Calculated properties

formula, space group, theory, remark, result, observed
ZrSi2(001)/TiSi2(021) (Cmcm) stack, -, r2SCAN+rVV10, -, work of separation W_sep 2.69 J m-2; smallest cross-interface atomic separation 2.37 Å; V_CPD -0.412 eV, -
TiNbC2, R-3m, r2SCAN+rVV10, -, adhesion energy per unit area on Ni(111) calculated with r2SCAN+rVV10 3.18 J m-2; interfacial energy γ with the nickel (111) surface calculated using r2SCAN+rVV10 1.20 J m-2; r2SCAN+rVV10 wetting ratio with Ni(111) 0.64, -
Fm-3m Cu(100) on P21/c NdPO4(010), -, r2SCAN+rVV10, this method failed a lab check: work of separation, work of separation W_sep 0.676 J m-2, -
Fm-3m TiN(100) on Pa-3 SrN2O6(100), -, r2SCAN+rVV10, this method failed a lab check: work of separation, work of separation W_sep 1.24 J m-2, -
BaTiOF4, Pbcm, DFT-r2SCAN, -, total magnetic moment per atom 0.00 μB per atom, -
CoSi(110)/Ga4GeO8(001) stack, -, r2SCAN+rVV10, this method failed a lab check: work of separation, work of separation W_sep 1.91 J m-2, -
RuO2(101)/MgB4(001) stack, -, r2SCAN+rVV10, this method failed a lab check: work of separation, work of separation W_sep 3.81 J m-2, -
"CaZrO3(001)/PbTe(110) stack, lattice match 2", -, r2SCAN+rVV10, -, work of separation W_sep 0.513 J m-2; smallest cross-interface atomic separation 2.51 Å; interface dipole Δ -0.430 eV, -
strontium orthoarsenate, R-3m, DFT-r2SCAN, -, r2SCAN-calculated ε_inf 3.15, -
PaN(111)/SiC2N4(111) stack, -, r2SCAN+rVV10, this method failed a lab check: work of separation, work of separation W_sep 2.03 J m-2, -
CaI2 on ZrNBr, -, r2SCAN+rVV10, -, binding energy per unit area 9.91 meV Å⁻²; interlayer distance d 3.71 Å; interface dipole Δ 0.000197 eV, -
"Fm-3m Ag(100) on I41/amd CaCrO4(101), fit 2", -, r2SCAN+rVV10 with HSE06 band edges, this method failed a lab check: a barrier's change between two metals on one substrate, n-type barrier height 0.293 eV; p-type barrier height 3.27 eV, -
"Cu2GeTe3(010)/tetragonal GeO2(110) stack, lattice match 2", -, r2SCAN+rVV10, this method failed a lab check: work of separation, work of separation W_sep 0.327 J m-2, -
"Al(100)/TlInTe2(100) interface, lattice match 3", -, r2SCAN+rVV10 with HSE06 band edges, this method failed a lab check: a barrier's change between two metals on one substrate, n-type barrier height 0.227 eV; p-type barrier height 0.686 eV, -
cubic GeTe(111)/Bi2Te2Se(0001) stack, -, r2SCAN+rVV10, -, work of separation W_sep 0.431 J m-2; smallest cross-interface atomic separation 3.19 Å; interface dipole Δ 0.154 eV, -
Fm-3m Al(111) on Fm-3m Rb2S(111), -, r2SCAN+rVV10 with HSE06 band edges, this method failed a lab check: a barrier's change between two metals on one substrate, n-type barrier height -0.0534 eV; p-type barrier height 3.01 eV, -
Pnma SrIn2O4(001) on P-4m2 Ga2AsP(100) [zincblende (110)], -, r2SCAN+rVV10 with HSE06 band edges, -, E_v(SrIn2O4) - E_v(Ga2AsP) -2.19 eV; E_c(SrIn2O4) - E_c(Ga2AsP) -0.465 eV, -
TiSi/BAs(001) interface, -, r2SCAN with HSE06 band edges, this method failed a lab check: a barrier's change between two contacts on one III–V crystal; this method failed a lab check: a barrier's change between two nitrides or other such compounds on Si or Ge, n-type barrier height 0.943 eV; p-type barrier height 0.818 eV, -
film of Ag3PS4(010) on AlP(111)A, -, r2SCAN+rVV10 with HSE06 band edges, -, E_v(Ag3PS4) - E_v(AlP) -0.290 eV; E_c(Ag3PS4) - E_c(AlP) -0.259 eV, -
film of Ba2In2O5(100) on CaHBr(001), -, r2SCAN+rVV10 with HSE06 band edges, -, E_v(Ba2In2O5) - E_v(CaHBr) 0.959 eV; E_c(Ba2In2O5) - E_c(CaHBr) -2.02 eV, -
film of BaMgF4(010) on InP(110), -, r2SCAN+rVV10 with HSE06 band edges, -, E_v(BaMgF4) - E_v(InP) -5.47 eV; E_c(BaMgF4) - E_c(InP) 2.61 eV, -
Ta2O5(110)/Ta(110) interface, -, r2SCAN+rVV10 with HSE06 band edges, -, n-type barrier height 0.669 eV, Ta on Ta2O5: Schottky barrier for electrons 1.1 eV (plasma-anodized film)
Ta/GaAs(100) interface, -, r2SCAN with HSE06 band edges, this method failed a lab check: a barrier's change between two contacts on one III–V crystal; this method failed a lab check: a barrier's change between two nitrides or other such compounds on Si or Ge, n-type barrier height 0.662 eV; p-type barrier height 0.563 eV, "Ta on GaAs: Schottky barrier for electrons 0.85 eV (300 K, n-type)"
film of La2Hf2O7(110) on cubic CdSe(110), -, r2SCAN+rVV10 with HSE06 band edges, -, E_v(La2Hf2O7) - E_v(CdSe) -1.25 eV; E_c(La2Hf2O7) - E_c(CdSe) 3.27 eV, -
"film of t-HfO2(100) on ZnO(11-20), lattice match 2", -, r2SCAN+rVV10 with HSE06 band edges, -, E_v(HfO2) - E_v(ZnO) -0.423 eV; E_c(HfO2) - E_c(ZnO) 3.36 eV, the interface of HfO2 with ZnO: conduction band offset 2.29 eV (HfO2's edge is the higher)
"F-43m ZnSe(100) on R-3m Ca2PI(10-14), fit 2", -, r2SCAN+rVV10, -, work of separation W_sep 0.656 J m-2; smallest cross-interface atomic separation 2.28 Å; interface dipole Δ 1.03 eV, -
hexagonal Co(0001)/Ge2Sb2Te5(0001) stack, -, r2SCAN+rVV10, -, smallest cross-interface atomic separation 2.64 Å; interface dipole Δ 0.883 eV, -
Pm-3m TiRu(100) on P4/mmm FePt(001), -, r2SCAN+rVV10, -, work of separation W_sep 4.97 J m-2; smallest cross-interface atomic separation 2.52 Å, -
P21/m TaSe3(001) on Pnma LaBO3(101), -, r2SCAN+rVV10, -, smallest cross-interface atomic separation 2.94 Å; interface dipole Δ 0.0910 eV, -
SnSb2Te4/MoSeTe vdW heterojunction, -, HSE06 with r2SCAN's spin-orbit shift, -, calculated band gap E_g of MoSeTe 1.59 eV; calculated band gap E_g of SnSb2Te4 0.585 eV, -
"Y2BiO2(101)/Ca2Ge(001) stack, lattice match 2", -, r2SCAN+rVV10, this method failed a lab check: work of separation, work of separation W_sep 1.01 J m-2, -
film of NaMgAs(001) on ZnSe(110), -, r2SCAN+rVV10 with HSE06 band edges, -, E_v(NaMgAs) - E_v(ZnSe) 2.39 eV; E_c(NaMgAs) - E_c(ZnSe) 1.81 eV, -